When tetragonal LaRu2GeP (space group I4mm) (lattice parameters set to SrRu2GeP values) is calculated with PBEsol, the computed bandgap is 0.00 eV.